{"compound": "Ti17Ir18Sn", "space_group": "P4/mmm", "method": "r2SCAN", "energy of formation [eV/atom]": -0.91}
{"compound": "GaTiV2N2", "space_group": "P63/mmc", "method": "r2SCAN", "energy of formation [eV/atom]": -1.21}
{"compound": "CdHfO3", "space_group": "R-3", "method": "HSE06", "energy of formation [eV/atom]": -2.59}
{"compound": "NaNi2CoO6", "space_group": "I41/amd", "method": "r2SCAN+U+rVV10", "energy of formation [eV/atom]": -0.99}